Simulation summary

r2SCAN gives B2 YIn a highest phonon frequency of 184 cm-1, a mean phonon frequency of 107 cm-1, a Debye temperature of the mean phonon frequency of 205 K, a widest phonon gap of 0 cm-1, a zero point energy of 19.8 meV/atom and an isochoric specific heat at 298 K of 0.239 J/(g K).
r2SCAN+SOC gives holes in the valence band of monoclinic niobium diphosphide (#12) (remark: The undoped crystal's own electrons and holes change the coefficient by 10 μV/K or more up to 10²⁰ per cm³ at 300 K, up to 10²¹ at 600 K and up to 10²¹ at 900 K, and the second set's often at heavier doping and lower temperature too. Those values, of which some even have their sign reversed, hang on the overlap, and on giving electrons and holes the same relaxation time. r2SCAN can close a real gap. HSE06 gives these bands no gap) a highest power factor over relaxation time (300 K) of 5.6 ×10¹⁰ W/(m K² s), a highest power factor over relaxation time (600 K) of 19 ×10¹⁰ W/(m K² s) and a highest power factor over relaxation time (900 K) of 31 ×10¹⁰ W/(m K² s).
r2SCAN+U predicts that monoclinic manganic fluoride (#15) (temp. 300 K) has a frequency below which heat is carried (50%) of 78 cm-1 and a frequency below which heat is carried (90%) of 266 cm-1.
HSE06 gives rhombohedral Ba₂NF (#166) an electronic permittivity of 4.39, a refractive index of 2.09, a birefringence of 0.212, a reflectance below the gap of 0.125 and an electronic polarisability of 11.6 Å³ per formula unit.